breaking of the Si-O bond of Si(OH)₃-OH by acid hydrolysis with H₃O⁺ as the aqueous etchant, 6 further explicit waters, etchant at 1 mol/L, associative path
functional: PBE0-D3(BJ)/SMD//B3LYP-D4
remark: this method missed its lab check; probably too high, as the hydronium must stay beside the bond
Gibbs energy barrier at 25 °C (largest rise from the reactants or any minimum reached first): 64.0 kJ/mol
log10 of the Eyring rate per bond in s⁻¹ (25 °C, 1 mol/L of etchant): 1.6